Calculated properties

1. InGa2SnO6 (Pnnm): r2SCAN, from the optical spectrum plasma energy of the free electrons 1.99 eV
2. K6AlAs2 (Ibam), wavelength: 555, thickness: 200: r2SCAN, from the optical spectrum plasma energy of the free electrons 1.79 eV
3. TaWSe (P4/nmm): r2SCAN, from the optical spectrum plasma energy of the free electrons 4.12 eV
4. Sc7O2N5 (P-1): r2SCAN, from the optical spectrum plasma energy of the free electrons 4.75 eV
5. InBi (I4_1md): r2SCAN, from the optical spectrum plasma energy of the free electrons 6.26 eV
6. BiScGaO4 (R-3m): r2SCAN, from the optical spectrum plasma energy of the free electrons 3.63 eV
7. TaCrGe (P-62m), wavelength: 633, thickness: 10: PBEsol, from the optical spectrum plasma energy of the free electrons 1.84 eV
8. TaMn2 (P63/mmc): r2SCAN, from the optical spectrum plasma energy of the free electrons 2.07 eV
9. rock-salt TaN: r2SCAN, from the optical spectrum plasma energy of the free electrons 10.99 eV
10. B2 HfPt (Pm-3m): r2SCAN, from the optical spectrum plasma energy of the free electrons 6.97 eV
11. β-USi2 (P6/mmm): r2SCAN, from the optical spectrum plasma energy of the free electrons 3.87 eV
12. Al20Si4P15 (Pmma): r2SCAN, from the optical spectrum plasma energy of the free electrons 2.42 eV
13. Pr4BiPdSe3 (Amm2): r2SCAN+rVV10, from the optical spectrum plasma energy of the free electrons 3.18 eV
14. Ca4HoAl15 (R-3m): r2SCAN, from the optical spectrum plasma energy of the free electrons 5.17 eV
15. AlTi4Si2N8 (R-3m): r2SCAN, from the optical spectrum plasma energy of the free electrons 3.41 eV
16. TiNb3O8 (P-4m2): r2SCAN, from the optical spectrum plasma energy of the free electrons 1.99 eV